Simulation summary

1. reaction Rh(EtCp)(chd)* → Rh(cyclo[C(CHCH3)CHCHCHCH])(chd)* + H* on Rh(211) precovered with 7.9 O per nm², 1.78 nm² cell, chd: 1,3-cyclohexadiene: harmonic transition-state theory on RPBE//rev-vdW-DF2 (remark: the layer rearranges into a higher form than its reference, and a lower one may exist; may be too fast, as any rise to the separated fragments isn't counted) base-10 logarithm of the reaction probability per incident gas molecule at 300 °C, if not blocked by the layer -28.7